Calculated properties

compound	symmetry	case	theory	result
CuNiGe3O8	Cm	-	PBEsol+SOC	largest spin moment on one atom 1.572 μB; largest orbital moment on one atom, in size 0.201 μB
BaMnWO6	P312	+2% uniaxial strain along [11-20], other dimensions held	DFT-r2SCAN	largest spin moment on one atom 2.673 μB; energy relative to the unstrained cell 3.866 meV/atom; uniaxial stress, positive in tension 4.244 GPa
CoNbVO6	P1	-	vdW-DF-C09	largest spin moment on one atom 2.527 μB
Re2MoS5Te	P3m1	-	HISS	largest spin moment on one atom 0.854 μB